DFT results

At the RPBE level, the (100) surface of TiRu7O16 (space group Immm) shows an adsorption energy of H by RPBE of -1.04 eV. At the RPBE level, the (001) face of GaNi3Sb (space group Pnma, no. 62) (slab: large) shows an adsorption energy of H by RPBE of -0.50 eV, an adsorption energy of Cl by RPBE of -0.82 eV and an adsorption energy of H less that of Cl by RPBE of 0.32 eV. According to RPBE, the (001) face of Os2Ti5O2 (space group P4/mmm, no. 123) has an adsorption energy of H by RPBE of 0.26 eV. At the RPBE level, the (001) surface of NiCu31Ge4 (space group Pm) (remark: relaxed again to a volume 8% larger than its try's) shows an adsorption energy of H by RPBE of -0.24 eV, an adsorption energy of OH by RPBE of -0.18 eV and an adsorption energy of H less that of OH by RPBE of -0.06 eV. At the RPBE level, the (001) face of Rh2ScSi2 (space group I4/mmm, no. 139) shows an adsorption energy of H by RPBE of -0.26 eV. At the RPBE level, the (0001) face of Cu12Ti2O (space group P-3, no. 147) (slab: large) shows an adsorption energy of H by RPBE of -0.78 eV, an adsorption energy of Cl by RPBE of -1.99 eV and an adsorption energy of H less that of Cl by RPBE of 1.20 eV. According to RPBE, the (010) surface of CoPd (space group Cmcm) has an adsorption energy of H by RPBE of -0.12 eV, an adsorption energy of S by RPBE of -1.38 eV and an adsorption energy of H less that of S by RPBE of 1.25 eV. At the RPBE level, the (010) face of Ga3FeZn8O9N3 (space group P1, no. 1) shows an adsorption energy of H by RPBE of 0.05 eV. At the RPBE level, the (112) face of ZnRh2Te (space group I4/mmm, no. 139) shows an adsorption energy of H by RPBE of -0.14 eV, an adsorption energy of OOH by RPBE of 3.59 eV and an adsorption energy of H less that of OOH by RPBE of -3.73 eV. At the RPBE level, the (011) face of Ru3Si (space group Pnma, no. 62) (slab: large) (remark: relaxed again to a b axis 9% longer than its try's) shows an adsorption energy of H by RPBE of -0.56 eV. According to RPBE, the (001) face of Ru4TiSi5 (space group P4/mmm, no. 123) (slab: large) has an adsorption energy of H by RPBE of -0.37 eV, an adsorption energy of CO by RPBE of -1.00 eV and an adsorption energy of H less that of CO by RPBE of 0.63 eV. At the RPBE level, the (10-1) face of vanadium(III) sulfide (space group P21/m, no. 11) shows an adsorption energy of H by RPBE of 0.65 eV. At the RPBE level, the (0001) surface of Ni2Cu3Zn4Sn (space group R3m) shows an adsorption energy of H by RPBE of 0.11 eV. At the RPBE level, the (001) face of In2Ni3Si2 (space group P21/m, no. 11) (slab: large) shows an adsorption energy of H by RPBE of 0.22 eV. At the RPBE level, the (001) face of Th5Mn2Ni2N9 (space group Immm, no. 71) shows an adsorption energy of H by RPBE of 0.02 eV. According to RPBE, the (010) face of Mg2PN3 (space group Cc, no. 9) has an adsorption energy of H by RPBE of -0.22 eV.